Within PBEsol (partly with r²SCAN force constants) + T-matrix and Boltzmann transport, Sb on C's site in 4H-SiC [P63mc] (4H polytype, hexagonal (h) C site, neutral, 1 unpaired electron, 1e20 defects/cm³, averaged over directions) (remark: the same calculation in r2SCAN missed its lab check; leaves out scattering by the defect's spin or reorientation; from a small supercell, whose images affect the defect strongly; sensitive to a small gap between the defect's levels) is found to have a κph at T = 200 K of 171 W/m·K, a κph at T = 400 K of 101 W/m·K and a κph at T = 600 K of 75.2 W/m·K. Ti on Al's site in wurtzite AlN [P63mc] (neutral, 1 unpaired electron, 1e20 defects/cm³, averaged over directions) was studied in r²SCAN + T-matrix and Boltzmann transport (remark: this method missed its lab check; leaves out scattering by the defect's spin or reorientation), where its κph at T = 200 K equals 244 W/m·K, its κph at T = 400 K equals 126 W/m·K and its κph at T = 600 K equals 87.2 W/m·K. O_{i} in cubic indium phosphide [F-43m] (neutral defects at 1e20 cm⁻³) was studied in r²SCAN + T-matrix and Boltzmann transport (remark: this method missed its lab check; rough, as an atom is too loosely held to be harmonic), where its κph at T = 200 K equals 33.7 W/m·K, its κph at T = 400 K equals 20.0 W/m·K and its κph at T = 600 K equals 14.0 W/m·K. As on In's site in wurtzite InN [P63mc] (charge +2, no free-carrier scattering, 1e20 defects/cm³, averaged over directions) was studied in r²SCAN + T-matrix and Boltzmann transport (remark: this method missed its lab check on dopants that give free carriers; the defect's scattering is probably a little low), where its κph at T = 200 K equals 93.7 W/m·K, its κph at T = 400 K equals 48.1 W/m·K and its κph at T = 600 K equals 32.9 W/m·K.